Calculations on nitrogen at the asymmetric (10 -6 -4 1)/(8 -6 -2 -9) grain boundary with 70° misorientation in hexagonal close-packed ruthenium (lowest-energy configuration from the search, coverage 7.94 nm⁻²) with PBEsol (remark: not checked against measurements; the solute changed the boundary's structure; a lower structure may exist) yield a mean segregation energy per solute atom from the most favorable site in bulk Ru, negative if bound of -1.80 eV.